formula	case	method	remark	result
Ta(HN(CH3)2)(N(CH3)2)4(NH) adsorbed on N-terminated ε-TaN(10-11)	-	rev-vdW-DF2	this method missed its lab check	formation energy w.r.t. Ta(s) + CH4(g) + NH3(g) + H2(g) 5.13 eV
reaction Hf(CH3)2(Cp)* → Hf(CH3)(Cp)* + CH3* on Si-terminated HfSi(210) (axes b < c < a)	-	optB88-vdW//rev-vdW-DF2	this method puts whole depositions too far uphill	ΔE of reaction with adsorbates at infinite separation 0.43 eV
one V atom on free-standing monolayer h-BN with a four-atom hole (one N and its three neighbours) whose 6 rim atoms are replaced by O	-	HSE06+rVV10 on r²SCAN+rVV10 geometries	not checked against measurements; assumes that the spin changes freely	trans-sheet penetration energy barrier measured from the as-landed position 0.04 eV
the gas-phase ligand exchange RhCl(PF3)2 + Al(CH3)3 → Rh(CH3)(PF3)2 + Al(CH3)2Cl	-	ωB97X-D3(BJ)	-	length of the newly formed Rh–C bond in the first product 2.06 angstrom; Rh-C Mayer BO (bond formed, product 1) 0.85; Rh Hirshfeld charge (first product) 0.12 e; length of the newly formed Al–Cl bond in the second product 2.11 angstrom; MBO of the newly formed Al–Cl bond in product 2 1.14; q_Hirshfeld(Al) in product 2 0.58 e
SiBCN (amorphous, 8 at% H, model formula Si28B24N54C8H10)	reaction Si-C + NH3 → Si-NH2 + H-C of one molecule with one Si-C bond, at one 1.77 Å bond picked for a low transition state and for a low product, with the attacked Si bonded to 2 N and 1 C, and the leaving C to 1 B and 2 Si at angles of 110° and 117° to the bond	rev-vdW-DF2 on r²SCAN+rVV10 geometries	not checked against measurements; the glass is a bond-switching model; this glass's gap and easiest reactions may be those of defects	E(pre-reaction complex) − E(empty glass) − E(free molecule) -1.70 eV
CBr2⁺ formation from gaseous CFBr2⁺ by neutral loss of F	-	ωB97M-V//ωB97X-D3(BJ)	not checked against measurements	fragmentation energy at 0 K 5.12 eV
Sr4Zr3O10 in the Ruddlesden-Popper structure	stress-free, space group P21/c, the ideal Ruddlesden-Popper cell's axes a ≤ b	LDA	not checked against measurements; the Ruddlesden-Popper cell can't hold tilts that may lower it	average cation–anion–cation bond angle between linked octahedra 155.3 degrees; max. cell-angle deviation from 90° 0.4 degrees
a free-standing (110) film of 7 cation layers cut from cubic (fluorite, Fm-3m) CeO2	bare	r²SCAN+rVV10	not checked against measurements	γ_surf (mean of both faces) 1.4 J/m^2; energy relative to the bulk cubic (fluorite, Fm-3m) phase 534.4 meV per cation; unsigned vacuum potential jump ΔV_vac between opposite faces 0.00 eV